First-principles data

transition-state theory on optB88-vdW//r2SCAN+rVV10 gives the reaction O-H* + Ru(EtCp)(dmpd) → O-Ru(EtCp)* + Hdmpd (Ru(EtCp)(dmpd) = (2,4-dimethylpentadienyl)(ethylcyclopentadienyl)ruthenium) at a full inhibitor layer of (dimethylamino)trimethylsilane (bound by SiMe3(NMe2) + H* → SiC3H9* + C2H7N; 2.8 per nm²), less one molecule per cell, on amorphous SiO2 with 4.1 OH per nm² (1.45 nm² cell, gas at 10 Pa) (remark: not checked against measurements; one patch of a glass that a learned potential made; the slab has a lower form; with estimated vibrations) an Ea,des of the gaseous product at 250 °C (Arrhenius) of 1.22 eV and a log10 of the rate coefficient for desorption of the gaseous product in s⁻¹ at 250 °C of 7.9.